## O interstitial near the SiO₂/Si₃N₄ interface, within amorphous Si₃N₄, 1.5 Å off interface 2, attached to 3 Si in charge state q = +2, to 2 Si in charge state q = -2
HSE06 results
remark: one site in one model; one charge is only metastable; the glass itself may hold the carrier; includes a wider rearrangement of the stack; the defect moves or rebonds away from this site; this method missed its lab check
charge transition level above the a-Si₃N₄ VBM for +2 → +1, at the fixed geometry of the initial charge state: 1.12 eV
structural relaxation energy after vertical charging, q = +2 to q = +1: 1.24 eV
mass-weighted distortion ΔQ (+2/+1): 1.8 amu^½ Å